Calculated properties

r²SCAN predicts that Rh₂PdSn in I4/mmm has a formation enthalpy of -0.29 eV atom⁻¹.
r²SCAN predicts that SrAg₂ZnSn in Imm2 has a formation enthalpy of -0.30 eV atom⁻¹.
r2SCAN+rVV10 predicts that Y₃ScSe₆ in R-3 has a formation enthalpy of -2.10 eV atom⁻¹.
r²SCAN gives SrLa3Rh8 in R3m a formation enthalpy of -0.62 eV atom⁻¹.
r²SCAN gives Sr₂Pt₄Ge₃Sb in P-4m2 a formation enthalpy of -0.83 eV atom⁻¹.
r²SCAN predicts that TiW in Amm2 has a formation enthalpy of -0.01 eV atom⁻¹.
r²SCAN gives HfNbRu₂ in Pmma a formation enthalpy of -0.54 eV atom⁻¹.
r²SCAN gives Rb2KRuOF5 in I4mm a formation enthalpy of -2.50 eV atom⁻¹.
r2SCAN+U predicts that LiUCl₅ in C2/c has a formation enthalpy of -2.05 eV atom⁻¹.
r²SCAN predicts that LaPtF7 in P21/c has a formation enthalpy of -2.86 eV atom⁻¹.
r2SCAN+rVV10 gives Ba₂Au₄GeSb₃ in P-4m2 a formation enthalpy of -0.64 eV atom⁻¹.
r2SCAN+U gives Na₃LiMn₂O₆ in C2/m a formation enthalpy of -1.98 eV atom⁻¹.